Calculations on Sc2InN3 (Immm) (+6.75% shear strain between [100] and [010]) with DFT-LDA yield an E_strain of 25.00 meV atom⁻¹ and a shear stress τ of 10.50 GPa. With HSE06@PBE, we obtain for AlInO3 (R3c, rhombohedral) (-1.5% [11-20] uniaxial strain) a theoretical minimum direct band gap of 4.301 eV. With r2SCAN meta-GGA, we obtain for trizinc diantimonide (Zn3Sb2) (Pn-3m, cubic) (remark: doubtful) a near-Fermi-level density of states (DOS, window half-width ≈ 0.2 eV) of 0.273 states/eV per atom. Calculations on InGa2As2Sb (I-4m2) with PET-OMat-S (machine-learned potential) (remark: without LO-TO splitting) yield a highest-frequency Γ mode without LO–TO splitting of 226 cm-1. With rigid-ion Morse (force field), we obtain for ordered Mg0.5Zn0.5O (R-3m, rhombohedral) a volume of 9.3 Å3/atom. With GFN1-xTB (tight binding), we obtain for PbSi2N4 (P21/m) a bulk modulus of 104 GPa. With r2SCAN meta-GGA, we obtain for ZrW3Si8 (Cm) (remark: doubtful: it includes the strain energy of another functional's geometry) a heat of formation of -0.06 eV per atom. With DFT-LDA, we obtain for ordered Mg0.25Cd0.5Zn0.25S (P3m1, trigonal) (-0.8% [11-20] uniaxial strain) a m_h* (harmonic average over directions) of 0.447 m_e.